Computed values

Formula; Symmetry; Method; Remark; Result; lab value
Nb2MoRu4Cu; #123; MACE-MPA-0 (machine-learned potential); doubtful: it relaxed to a cell whose proportions differ from the given one's by over 8%; "Hill shear modulus 88.77 GPa; polycrystalline Young's modulus (Hill) 240.0 GPa; C11 384.4 GPa; C12 177.9 GPa; C13 243.1 GPa; C33 334.4 GPa"; -
indium vanadate; #63; DFT (PBEsol); -; "Hill shear modulus 42.05 GPa; polycrystalline Young's modulus (Hill) 107.8 GPa; Poisson's ratio (Hill) 0.281; polycrystalline P-wave velocity 5.416 km/s; polycrystalline transverse sound velocity 2.987 km/s"; -
L12 Cu3Al; -; PET-OMAD-S (machine-learned potential); -; "Hill shear modulus 51.24 GPa; polycrystalline Young's modulus (Hill) 136.6 GPa; C11 164.5 GPa; C12 122.6 GPa; C44 91.79 GPa; Poisson's ratio (Hill) 0.333"; Cu3Al (bcc, Im-3m): Young's modulus = 81.4 GPa (polycrystal, 873 K)
calcium peroxide; #15; r2SCAN meta-GGA; -; "Hill shear modulus 47.46 GPa; polycrystalline Young's modulus (Hill) 122.9 GPa; maximum phonon frequency at Γ (simulation cell) 893.7 cm^-1; Poisson's ratio (Hill) 0.295; polycrystalline P-wave velocity 7.227 km/s; polycrystalline transverse sound velocity 3.897 km/s"; -